[DFT-PBEsol] MgZn₅S₄Se₂ (space group P3m1), neutral vacancy on the sulfur sublattice (site 2 of 4), pure-element reservoirs, 36-atom supercell: formation energy E_f = 3.82 eV
[DFT (LDA)] ordered Ga₀.₆₂₅Al₀.₃₇₅As₀.₂₅Sb₀.₇₅ (space group Pm), neutral vacancy on the aluminum sublattice (next to 2 As and 2 Sb), pure-element reservoirs, 32-atom supercell (remark: doubtful: it includes the strain energy of another functional's geometry): formation energy E_f = 2.85 eV
[OFR2] La₈As₃P₃N (space group R-3m), neutral vacancy on the lanthanum sublattice (5-fold site), pure-element reservoirs, 30-atom supercell (remark: doubtful: it includes the strain energy of another functional's geometry): formation energy E_f = 3.38 eV
[DFT-PBEsol] Mg₅Ag₆Al intermetallic (space group C2/m), neutral magnesium antisite on the silver site (next to 6 Ag, 2 Al and 6 Mg), pure-element reservoirs, 24-atom supercell: formation energy E_f = 0.55 eV
[MACE-MPA-0 (machine-learned potential)] ordered In₀.₈₇₅Ga₀.₁₂₅P₀.₆₂₅As₀.₃₇₅ (space group P3m1), neutral vacancy on the phosphorus sublattice (site 3 of 5), pure-element reservoirs, 48-atom supercell: formation energy E_f = 1.95 eV
[DFT-r2SCAN] Pt₃Cu₂Al₃ intermetallic (space group P4mm), neutral vacancy on the copper sublattice (next to 4 Al and 8 Pt), pure-element reservoirs, 32-atom supercell: formation energy E_f = 0.64 eV
[DFT-r2SCAN] LaAu2Ge2 (space group P4/nmm), neutral La-on-Au antisite (5-fold site), 30-atom cell, from the pure elements: formation energy E_f = 1.94 eV
[DFT-r2SCAN] ordered Sn₀.₃₇₅Ge₀.₂₅Si₀.₃₇₅ (space group Pmm2), neutral tin antisite on the germanium site (site 1 of 2), pure-element reservoirs, 32-atom supercell: formation energy E_f = 0.06 eV
[DFT-PBEsol] K₄H₃Cl (space group Cmmm), neutral vacancy on the potassium sublattice (next to 1 Cl and 5 H), pure-element reservoirs, 48-atom supercell: formation energy E_f = 3.08 eV
[PET-MAD-S 1.6 (machine-learned potential)] FrRb₂Au₃ intermetallic (space group P4/mmm), neutral vacancy on the gold sublattice (next to 6 Au, 4 Fr and 4 Rb), pure-element reservoirs, 24-atom supercell: formation energy E_f = 0.06 eV
[rMS-RPBEl] LaZnAl (space group Imm2), neutral La vacancy (site 2 of 2), 24-atom cell, from the pure elements (remark: doubtful: it includes the strain energy of another functional's geometry): formation energy E_f = 2.96 eV
[DFT-PBEsol] La3Au8In3 (space group P-1), neutral Au vacancy (5-fold site), 28-atom cell, from the pure elements: formation energy E_f = 0.95 eV
[PET-MAD-S 1.6 (machine-learned potential)] Ba₃Pt₇Cu₂ intermetallic (space group R-3m), neutral vacancy on the copper sublattice, pure-element reservoirs, 36-atom supercell: formation energy E_f = 0.88 eV
[DFT-r2SCAN] aluminate sodalite Cd₄Al₆O₁₂S, neutral vacancy on the cadmium sublattice, pure-element reservoirs, 46-atom supercell: formation energy E_f = 6.61 eV
[DFT-PBEsol] ordered GaAs₀.₂₅Sb₀.₇₅ (space group Cm), neutral vacancy on the gallium sublattice (site 3 of 6), pure-element reservoirs, 32-atom supercell: formation energy E_f = 1.95 eV
[PET-MAD-S 1.6 (machine-learned potential)] YZnGa₂ intermetallic (space group P4/mmm), neutral gallium antisite on the zinc site, pure-element reservoirs, 32-atom supercell: formation energy E_f = -0.35 eV
[DFT-r2SCAN] hafnium molybdenum arsenide (HfMoAs) (space group P31m), neutral vacancy on the molybdenum sublattice, pure-element reservoirs, 27-atom supercell: formation energy E_f = 0.91 eV
[DFT-HSE06] barium lanthanum oxide (BaLa₂O₄) (space group Cmcm), neutral native barium interstitial, pure-element reservoirs, 28-atom supercell (remark: doubtful: it includes the strain energy of another functional's geometry): formation energy E_f = 5.65 eV
[DFT-PBEsol] titanium vanadium silicide (Ti₂VSi₆) (space group C222), neutral vanadium antisite on the silicon site (next to 5 Si, 2 Ti and 3 V), pure-element reservoirs, 36-atom supercell: formation energy E_f = 1.66 eV
[DFT-PBEsol] TaWMo4Al2 (space group R-3m), neutral Al-on-Mo antisite (8-fold site), 32-atom cell, from the pure elements (remark: doubtful): formation energy E_f = -0.51 eV
[DFT-r2SCAN] barium gold zinc germanide (Ba₂Au₄ZnGe₃) (space group P-4m2), neutral vacancy on the gold sublattice (site 1 of 3), pure-element reservoirs, 30-atom supercell: formation energy E_f = 0.75 eV
[DFT-r2SCAN] zirconium platinum antimonide (Zr₃Pt₄Sb₄) (space group I-42m), neutral zirconium antisite on the antimony site (4-fold site), pure-element reservoirs, 33-atom supercell: formation energy E_f = 1.73 eV
[DFT-HSE06] molybdenum manganese telluride (Mo₆MnTe₆) (space group C2/m), neutral oxygen interstitial, pure-element reservoirs, 26-atom supercell (remark: not the ground state; doubtful: it includes the strain energy of another functional's geometry): formation energy E_f = 0.01 eV
[r2SCAN+rVV10] zirconium lead oxide (Zr₆Pb₂O) (space group P4/mnc), neutral native oxygen interstitial, pure-element reservoirs, 36-atom supercell: formation energy E_f = -3.11 eV
[vdW-DF-C09] TiMo₃S₆Se₂ (space group Pm), neutral titanium antisite on the molybdenum site (site 3 of 3), pure-element reservoirs, 24-atom supercell (remark: doubtful: it includes the strain energy of another functional's geometry): formation energy E_f = -0.39 eV
[DFT-PBEsol] Sn₃SbBi₃ (space group P-1), neutral native bismuth interstitial, pure-element reservoirs, 28-atom supercell: formation energy E_f = 1.13 eV
[DFT-HSE06] potassium niobium bismuth oxide (K₃Nb₂BiO₉) (space group P-3m1), neutral vacancy on the potassium sublattice (site 2 of 2), pure-element reservoirs, 30-atom supercell (remark: doubtful: it includes the strain energy of another functional's geometry): formation energy E_f = 5.27 eV
[DFT-HSE06] UGa₃ intermetallic (space group Pm-3m), neutral vacancy on the uranium sublattice, 32-atom supercell, U-rich conditions (remark: doubtful: it includes the strain energy of another functional's geometry): formation energy E_f = 3.33 eV
[mBEEF] CsAsH (space group C2/m), neutral H vacancy, 54-atom cell, from the pure elements (remark: doubtful: it includes the strain energy of another functional's geometry): formation energy E_f = 0.49 eV
[r2SCAN+D3(BJ)-ATM] magnesium scandium platinum silicide (MgScPt₄Si₂) (space group Amm2), neutral platinum antisite on the silicon site (6-fold site), pure-element reservoirs, 24-atom supercell: formation energy E_f = 2.16 eV
[optB86b-vdW] Ta₄CuTe₄Se₄ (space group F-43m), neutral selenium antisite on the tellurium site, pure-element reservoirs, 52-atom supercell (remark: doubtful: it includes the strain energy of another functional's geometry): formation energy E_f = -0.37 eV
[DFT-r2SCAN] manganese nickel antimonide (Mn₂Ni₉Sb) (space group P4/mmm), neutral vacancy on the nickel sublattice (site 3 of 4), pure-element reservoirs, 48-atom supercell (remark: doubtful: it includes the strain energy of another functional's geometry): formation energy E_f = 2.04 eV